We ran HSE06 on r2SCAN geometries on Ru migration by the interstitial mechanism in Nb4N3 (space group I4/mmm) (remark: not checked against measurements; a hybrid on so coarse a k-mesh is unreliable in a metal) and found that its migration barrier (in all three dimensions) is 2.75 eV.
When TiO2 (anatase, 8 f.u.) with Nd on 1 of the Ti sites and 1 H in interstitial positions (lowest in energy of the arrangements tried, cell shape and volume relaxed, space group P1) is calculated with r2SCAN+rVV10 (remark: not checked against measurements), the mean bond length of Ti is 1.940 Å, the shortest bond of Ti is 1.829 Å, the effective coordination number of Ti is 5.7, the largest displacement of Ti from its ideal site is 0.33 Å, the mean bond length of Nd is 2.318 Å and the shortest bond of Nd is 2.221 Å.